r2SCAN meta-GGA gives an O atom (bonded to 3 In and 1 Zn; 2.78 Å from the defect) at interstitial H (charge +1; as a hydroxyl; nearest metals In at 2.5 Å, Zn at 2.5 Å, Zn at 2.7 Å, Zn at 2.7 Å and In at 2.7 Å) in InGaZnO₄ quenched into the amorphous state at 270 K ps⁻¹ (remark: not checked against measurements; a learned potential made the glass; without the cell's charged background, about 0.2 eV higher per unit of positive charge; with the core hole its sign may differ) an initial-state O 1s core-level shift (CLS) from the mean O binding energy in the defect-free film of -0.07 eV and an initial-state ΔBE(O 1s) vs. the same atom without the defect of 0.20 eV.

r2SCAN meta-GGA predicts that an O atom (bonded to 1 In and 2 Ga; 2.80 Å from the defect) at interstitial H (charge -1; as H on metal; nearest metals Ga at 1.8 Å, In at 1.8 Å, Zn at 2.9 Å, In at 3.0 Å and In at 3.3 Å) in a-InGaZnO (In:Ga:Zn = 3:1:2) (remark: not checked against measurements; a learned potential made the glass; usually not the lowest form at this charge; without the cell's charged background, about 0.2 eV higher per unit of positive charge; with the core hole its sign may differ) has an initial-state O 1s core-level shift (CLS) from the mean O binding energy in the defect-free film of -0.16 eV and an initial-state ΔBE(O 1s) vs. the same atom without the defect of -0.12 eV.

r2SCAN meta-GGA predicts that an O atom (bonded to 2 Ga and 2 Zn; 3.59 Å from the defect) at an O vacancy holding one H (charge -1; as H on metal; the missing O was bonded to 2 In and 2 Ga; nearest metals In at 2.0 Å, In at 2.3 Å, Ga at 2.3 Å, Ga at 2.3 Å and In at 2.9 Å) in a-InGaZnO (In:Ga:Zn = 3:2:1) (remark: not checked against measurements; a learned potential made the glass; it may ionize in a larger cell; metals trap two of the electrons, and in HSE06 such forms are almost never as stable as charge +1; without the cell's charged background, about 0.2 eV higher per unit of positive charge; with the core hole its sign may differ) has an initial-state O 1s core-level shift (CLS) from the mean O binding energy in the defect-free film of 0.47 eV and an initial-state ΔBE(O 1s) vs. the same atom without the defect of 0.07 eV.

r2SCAN meta-GGA gives an O atom (bonded to 2 In and 2 Zn; 3.37 Å from the defect) at interstitial H (charge -1; as H on metal; nearest metals Ga at 1.8 Å, In at 2.1 Å, Zn at 2.6 Å, Zn at 2.7 Å and In at 3.0 Å) in amorphous In-Ga-Zn oxide (In:Ga:Zn = 2:1:1) (remark: not checked against measurements; a learned potential made the glass; usually not the lowest form at this charge; without the cell's charged background, about 0.2 eV higher per unit of positive charge; with the core hole its sign may differ) an initial-state O 1s core-level shift (CLS) from the mean O binding energy in the defect-free film of -0.20 eV and an initial-state ΔBE(O 1s) vs. the same atom without the defect of 0.02 eV.

r2SCAN meta-GGA predicts that an O atom (bonded to 2 In and 1 Zn; 2.53 Å from the defect) at an O vacancy (charge 0; the missing O was bonded to 1 In and 2 Ga; nearest metals Ga at 1.5 Å, In at 1.7 Å, Ga at 2.9 Å, In at 3.0 Å and Zn at 3.2 Å) in a-InGaZnO (In:Ga:Zn = 4:2:3) (remark: not checked against measurements; a learned potential made the glass; with the core hole its sign may differ) has an initial-state O 1s core-level shift (CLS) from the mean O binding energy in the defect-free film of -0.29 eV and an initial-state ΔBE(O 1s) vs. the same atom without the defect of 0.13 eV.

r2SCAN meta-GGA predicts that an O atom (bonded to 1 In, 1 Ga and 2 Zn; to 1 Ga and 2 Zn without the defect; 3.41 Å from the defect) at interstitial H (charge +1; as a hydroxyl; nearest metals Zn at 2.3 Å, Zn at 2.4 Å, Ga at 2.5 Å, In at 2.9 Å and In at 2.9 Å) in amorphous In-Ga-Zn oxide (In:Ga:Zn = 2:1:3) (remark: not checked against measurements; a learned potential made the glass; without the cell's charged background, about 0.2 eV higher per unit of positive charge; with the core hole its sign may differ) has an initial-state O 1s core-level shift (CLS) from the mean O binding energy in the defect-free film of 0.35 eV and an initial-state ΔBE(O 1s) vs. the same atom without the defect of -0.01 eV.

r2SCAN meta-GGA gives an O atom (bonded to 1 In and 2 Zn; to 1 In and 3 Zn without the defect; 3.22 Å from the defect) at an O vacancy holding one H (charge -1; as H on metal; the missing O was bonded to 1 Ga and 2 Zn; nearest metals In at 1.6 Å, In at 1.8 Å, Zn at 1.9 Å, Zn at 3.5 Å and In at 3.6 Å) in a-InGaZnO (In:Ga:Zn = 5:1:3) (remark: not checked against measurements; a learned potential made the glass; it may ionize in a larger cell; metals trap two of the electrons, and in HSE06 such forms are almost never as stable as charge +1; without the cell's charged background, about 0.2 eV higher per unit of positive charge; with the core hole its sign may differ) an initial-state O 1s core-level shift (CLS) from the mean O binding energy in the defect-free film of -0.38 eV and an initial-state ΔBE(O 1s) vs. the same atom without the defect of -0.21 eV.

r2SCAN meta-GGA gives an O atom (bonded to 1 Ga and 3 Zn; 2.96 Å from the defect) at an O vacancy holding one H (charge -1; as H on metal; the missing O was bonded to 2 Ga and 2 Zn; nearest metals Ga at 1.3 Å, Zn at 1.8 Å, Zn at 2.1 Å, Zn at 3.2 Å and Zn at 3.4 Å) in a-GaZnO (Ga:Zn = 1:1) (remark: not checked against measurements; a learned potential made the glass; metals trap two of the electrons, and in HSE06 such forms are almost never as stable as charge +1; without the cell's charged background, about 0.2 eV higher per unit of positive charge; with the core hole its sign may differ) an initial-state O 1s core-level shift (CLS) from the mean O binding energy in the defect-free film of 0.32 eV and an initial-state ΔBE(O 1s) vs. the same atom without the defect of -0.04 eV.

r2SCAN meta-GGA predicts that an O atom (bonded to 3 Ga; 3.08 Å from the defect) at an O vacancy (charge +2; the missing O was bonded to 1 In and 2 Ga; nearest metals Ga at 1.7 Å, Ga at 1.9 Å, In at 2.2 Å, In at 3.2 Å and Ga at 3.5 Å) in amorphous In-Ga oxide (In:Ga = 1:2) (remark: not checked against measurements; a learned potential made the glass; without the cell's charged background, about 0.2 eV higher per unit of positive charge; with the core hole its sign may differ) has an initial-state O 1s core-level shift (CLS) from the mean O binding energy in the defect-free film of 1.01 eV and an initial-state ΔBE(O 1s) vs. the same atom without the defect of 0.38 eV.

r2SCAN meta-GGA gives an O atom (bonded to 2 In and 1 Zn; to 2 In and 2 Zn without the defect; 3.62 Å from the defect) at an O vacancy holding two H (charge +2; as one H on metal and a hydroxyl; the missing O was bonded to 1 In, 1 Ga and 2 Zn; nearest metals Zn at 1.8 Å, Zn at 2.0 Å, Ga at 2.2 Å, In at 2.9 Å and Zn at 3.3 Å) in a-InGaZnO (In:Ga:Zn = 2:1:2) (remark: not checked against measurements; a learned potential made the glass; without the cell's charged background, about 0.2 eV higher per unit of positive charge; with the core hole its sign may differ) an initial-state O 1s core-level shift (CLS) from the mean O binding energy in the defect-free film of -0.19 eV and an initial-state ΔBE(O 1s) vs. the same atom without the defect of 0.16 eV.

r2SCAN meta-GGA gives an O atom (bonded to 1 Ga and 3 Zn; 2.76 Å from the defect) at interstitial H (charge -1; as H on metal; nearest metals Zn at 1.7 Å, Zn at 1.8 Å, Zn at 2.4 Å, Zn at 2.6 Å and Zn at 2.6 Å) in a-InGaZnO (In:Ga:Zn = 1:1:4) (remark: not checked against measurements; a learned potential made the glass; usually not the lowest form at this charge; without the cell's charged background, about 0.2 eV higher per unit of positive charge; with the core hole its sign may differ) an initial-state O 1s core-level shift (CLS) from the mean O binding energy in the defect-free film of 0.58 eV and an initial-state ΔBE(O 1s) vs. the same atom without the defect of -0.14 eV.

r2SCAN meta-GGA gives an O atom (bonded to 2 In, 1 Ga and 1 Zn; 2.77 Å from the defect) at an O vacancy (charge 0; the missing O was bonded to 3 In and 1 Ga; nearest metals Ga at 1.6 Å, In at 1.8 Å, In at 2.4 Å, In at 2.7 Å and In at 3.4 Å) in a-InGaZnO (In:Ga:Zn = 3:1:1) (remark: not checked against measurements; a learned potential made the glass; with the core hole its sign may differ) an initial-state O 1s core-level shift (CLS) from the mean O binding energy in the defect-free film of 0.40 eV and an initial-state ΔBE(O 1s) vs. the same atom without the defect of 0.23 eV.

r2SCAN meta-GGA predicts that an O atom (bonded to 4 In; 2.82 Å from the defect) at interstitial H (charge -1; as H on metal; nearest metals In at 1.8 Å, Ga at 2.3 Å, Ga at 2.9 Å, In at 3.0 Å and Ga at 3.2 Å) in a-InGaO (In:Ga = 1:1) (remark: not checked against measurements; a learned potential made the glass; usually not the lowest form at this charge; without the cell's charged background, about 0.2 eV higher per unit of positive charge; with the core hole its sign may differ) has an initial-state O 1s core-level shift (CLS) from the mean O binding energy in the defect-free film of -0.22 eV and an initial-state ΔBE(O 1s) vs. the same atom without the defect of -0.36 eV.

r2SCAN meta-GGA gives an O atom (bonded to 2 In and 1 Ga; 2.63 Å from the defect) at interstitial H (charge -1; as H on metal; nearest metals Ga at 1.8 Å, In at 1.8 Å, In at 2.9 Å, Ga at 3.0 Å and Ga at 3.3 Å) in a-InGaO (In:Ga = 2:1) (remark: not checked against measurements; a learned potential made the glass; usually not the lowest form at this charge; without the cell's charged background, about 0.2 eV higher per unit of positive charge; with the core hole its sign may differ) an initial-state O 1s core-level shift (CLS) from the mean O binding energy in the defect-free film of -0.25 eV and an initial-state ΔBE(O 1s) vs. the same atom without the defect of -0.26 eV.

r2SCAN meta-GGA gives an O atom (bonded to 2 In and 3 Zn; to 2 In and 2 Zn without the defect; 3.98 Å from the defect) at an O vacancy holding two H (charge +2; as one H on metal and a hydroxyl; the missing O was bonded to 1 In and 3 Zn; nearest metals Zn at 1.8 Å, In at 2.0 Å, Zn at 2.4 Å, Zn at 2.4 Å and In at 3.6 Å) in a-InGaZnO (In:Ga:Zn = 5:1:6) (remark: not checked against measurements; a learned potential made the glass; includes a lasting rearrangement of the glass; without the cell's charged background, about 0.2 eV higher per unit of positive charge; with the core hole its sign may differ) an initial-state O 1s core-level shift (CLS) from the mean O binding energy in the defect-free film of -0.13 eV and an initial-state ΔBE(O 1s) vs. the same atom without the defect of 0.15 eV.

r2SCAN meta-GGA predicts that an O atom (bonded to 1 In, 1 Ga and 1 Zn; 3.27 Å from the defect) at interstitial H (charge -1; as a hydroxyl; nearest metals Zn at 2.3 Å, In at 2.5 Å, In at 2.8 Å, Zn at 2.8 Å and Ga at 3.1 Å) in a-InGaZnO (In:Ga:Zn = 1:1:2) (remark: not checked against measurements; a learned potential made the glass; it may ionize in a larger cell; metals trap two of the electrons, and in HSE06 such forms are almost never as stable as charge +1; includes a lasting rearrangement of the glass; without the cell's charged background, about 0.2 eV higher per unit of positive charge; with the core hole its sign may differ) has an initial-state O 1s core-level shift (CLS) from the mean O binding energy in the defect-free film of -0.38 eV and an initial-state ΔBE(O 1s) vs. the same atom without the defect of -0.18 eV.